Computed values

Compound & Space group & Theory & Remark & Calculated energy band gap [eV] \\
\hline
CsAuHg & Pmma, orthorhombic & hybrid DFT (HSE06) & - & 0.00 \\
CsPaN2 & R-3m, rhombohedral & hybrid DFT (HSE06) & - & 2.39 \\
C15H11FO & P-1 & hybrid DFT (HSE06) & - & 3.13 \\
ZnNi2O4 & I4_1/amd, tetragonal & r2SCAN+U & - & 0.06 \\
Na4CdH6 & Cc, monoclinic & hybrid DFT (HSE06) & - & 5.13 \\
Rb2Mg5As4 & Cmcm, orthorhombic & hybrid DFT (HSE06) & - & 2.11 \\
CrNi3Rh12 & P4/mmm, tetragonal & hybrid DFT (HSE06) & - & 0.00 \\
HoCuPb & P63/mmc & hybrid DFT (HSE06) & 4f levels left out & 0.00 \\
SmSbTe & P4/nmm, tetragonal & hybrid DFT (HSE06) & 4f levels left out & 0.00 \\
C18H34N4NiO14 & P-1, triclinic & hybrid DFT (HSE06) & - & 4.18 \\
C18H18ClNOS & P-1 & hybrid DFT (HSE06) & - & 3.15 \\
Rb2NaUTe4 & P2/m & r2SCAN+rVV10 & - & 0.44 \\
NaHoS2 & R-3m, rhombohedral & hybrid DFT (HSE06) & 4f levels left out & 3.22 \\
C6H16I2N2Pd & C2/c, monoclinic & r2SCAN+rVV10 & - & 1.91 \\
CsLaSe4 & P4/nbm, tetragonal & r2SCAN+rVV10 & - & 1.14 \\
selenium monosulfide & C2, monoclinic & hybrid DFT (HSE06) & - & 2.20 \\
ScMgCu4 & F-43m, cubic & DFT (r2SCAN) & - & 0.00 \\
FrCuCm2S4 & Cmcm & r2SCAN+rVV10 & - & 1.23 \\
Tl2BaCeCl8 & Pmmm, orthorhombic & hybrid DFT (HSE06) & - & 1.09 \\
PmCuMgSe3 & P21/m & DFT (r2SCAN) & 4f levels left out & 0.88 \\
YMgPtZn & F-43m, cubic & DFT (r2SCAN) & - & 0.00 \\
Ti3Co2Ga & P4/mmm, tetragonal & DFT (r2SCAN) & - & 0.00 \\
Li4BeH6 & Cc & hybrid DFT (HSE06) & - & 5.67 \\
HoAl3C3 & P63/mmc & hybrid DFT (HSE06) & 4f levels left out & 0.55 \\